First-principles data

r2SCAN0 predicts that Ba5Sb2OSe (P4/mmm) has a calculated min. direct gap of 1.950 eV.